Q: What does PET-MAD-S 1.6 (machine-learned potential) give for Cr3B4 (Immm) (+2% biaxial strain in the (001) plane)?
A: The E_strain is 11.01 meV per atom and the ⟨σ∥⟩ (tension positive) is 10.92 GPa.